1. C13H11N3O2 (space group No. 2): r2SCAN+rVV10 formation energy -0.1 eV per atom